Computed values

With PBEsol, we obtain for Cs2Fe4Sb3P in Amm2 an electronic density of states near the Fermi level (within about 0.4 eV) of 0.785 states/eV per atom, a spin polarization near E_F of -49.01 % and a largest local spin magnetic moment μ_spin of 0.956 μ_B.

With LDA, we obtain for CsCl-type CoSi in Pm-3m an electronic density of states near the Fermi level (within about 0.4 eV) of 0.823 states/eV per atom, a spin polarization near E_F of -12.56 % and a largest local spin magnetic moment μ_spin of 0.259 μ_B.